Computed values

rev-vdW-DF2 on r2SCAN+rVV10 geometries run on La₂Hf₂O₇ glass, reaction Hf-O + H2 → Hf-H + H-O of one molecule with one Hf-O bond, at the bond with the most stable TS found (remark: barely checked against measurements; a learned potential made the glass; probably about 0.2 eV too low, to judge by coupled cluster on molecules; the search is unsure in glasses with a metal; the molecule may have easier ways to react) finished: energy barrier relative to the most stable pre-reaction complex at the bond = 0.10 eV